Computed values

MS2 run on Co, (111) film, with a thickness of about 8 Å finished: net magnetic moment = 1.79 μB per atom
DFT (PBE) run on (110) FePt2Hg surface [P4/mmm, No. 123], film thickness 4.1 Å finished: net magnetic moment = 0.99 μB per atom